Computed values

Formula, Symmetry, System, Method, Remark, Result
Mo3N4Nb, P-6m2, "P-6m2 configuration, 6% heteroatomic pairs", PBE, -, crystal density 8.822 g/cm^3; mean nearest-neighbour distance 2.191 Å; cell length a 2.879 Å; unit-cell parameter c 22.90 Å
N2OZr2, P21/m, P-1 before relaxation, r2SCAN, -, formation enthalpy -2.3 eV per atom
InSbSe2Te, -, "2D sheet, +1% in-plane biaxial strain", HSE06@PBE, -, calculated minimum vertical band gap 0.715 eV
HfPtSe4, P2/m, -, PBE+D3(BJ), -, cell length a 5.895 Å; cell length b 3.739 Å; unit-cell parameter c 6.101 Å; crystal density 8.520 g/cm^3; mean nearest-neighbour distance 2.574 Å; angle between the a and c axes of the conventional cell 92.21 deg
O2SnZn, P4mm, -, PBEsol+D3, doubtful: it includes the strain energy of another functional's geometry, formation enthalpy -1.2 eV per atom
Al4AsN3, Cm, -, MACE-MPA-0 (machine-learned potential), -, atomic volume 13 Å³/atom
Na2NbO6Ta, P4/mmm, +2.25% shear deformation between [001] and [100], PBE, doubtful, hole conductivity effective mass (directional harmonic mean) 1.633 m0
GeIn2Te4, -, 2D sheet, LDA, -, work function Φ 5.3 eV
ScSi2V, Pmn21, -, PET-MAD-S 1.6 (machine-learned potential), -, atomic volume 15 Å³/atom
TiVPb3, Cmce, -, PBE, -, atomic volume 23 Å³/atom
BST 50/50 (BaSrTi2O6), P4/mmm, -, LDA, doubtful, hole conductivity effective mass (directional harmonic mean) 1.129 m0
AuCuIn2Sn4, P-3m1, biaxially strained by -1.6% in the (10-10) plane, r2SCAN, -, calculated E_g 0.0 eV